First-principles data

| Compound | Space group | System | Functional | Remark | Result |
|---|---|---|---|---|---|
| gaseous Te(CF3) | - | name: (trifluoromethyl)tellurium | PBE0-D3(BJ)//ωB97X-D3(BJ) | not checked against measurements | ionisation energy (vertical) 9.37 eV; adiabatic ionization potential 9.18 eV; vertical electron affinity EA_v 2.45 eV; EA (adiabatic) 2.55 eV; vertical photodetachment energy of the anion 2.67 eV |
| 3C-carborundum | F-43m | Ta in an interstitial position, with the pure elements as reservoirs | r²SCAN with HSE06 band edges | a lower state may be missing; an unsure finite-size correction; not checked against measurements | energy of defect formation with the Fermi level at the gap centre 9.41 eV; favoured charge state with the Fermi energy at the middle of the band gap 3 e |
| Hf(CF3)Cl3⁻(g) → HfCl3⁻(g) + CF3(g) | - | - | ωB97M-V//ωB97X-D3(BJ) | not checked against measurements | 0 K dissociation energy 3.49 eV |
| TaSi2 | P6222 | Ni on Si's site, rich limits set by the pure elements or spontaneous vacancies, ignoring other compounds | DFT (r2SCAN) | not checked against measurements | dissolution energy of Ni from bulk Ni (Ta-rich) -0.21 eV; dissolution energy of Ni from bulk Ni (Si-rich) 0.48 eV |
| polar orthorhombic zirconium oxide | - | Na in an interstitial position | DFT (r2SCAN) | this charge state isn't settled | minimum Na–O interatomic distance in charge state -1 2.02 Å |
| monoclinic hafnium dioxide | - | Cu in an interstitial position, net spin 0 μB at charge +1 and 1 μB at charge 0 | r²SCAN + one-dimensional multiphonon theory with HSE06 coupling | one charge is never the lowest (negative U); from an extrapolated curve; near or past the s-wave limit, so it only shows fast capture; such values missed their lab check badly, and real capture can be far faster | electron capture cross-section σ_n at 300 K via direct multiphonon emission, defect charge q = +1 before capture 3.6e-14 cm² |
| cubic strontium titanium oxide | - | Ta dopant on a Sr site | DFT (r2SCAN) | - | Bader charge of the Ta atom in charge state +3 3.00 e |
| zinc monoxide | - | Au dopant on a Zn site, charge -1, Au relaxed off the site, no free-carrier scattering, 1e20 defects/cm³ | r²SCAN + T-matrix and Boltzmann transport | this method missed its lab check on dopants that give free carriers; the longest shear waves are probably too slow | average mass-only phonon-defect scattering rate at 0.5 THz 0.054 ns⁻¹; average mass-only phonon-defect scattering rate at 1 THz 1.1 ns⁻¹ |